Calculated properties

When Sc2V2O7 (No. 12) is calculated with r2SCAN meta-GGA, the total magnetic moment per atom is 0.18 μ_B/atom.
When RbKTlFeO4 (No. 82) is calculated with HSE06 hybrid DFT (remark: not the ground state), the total magnetic moment per atom is 0.62 μ_B/atom.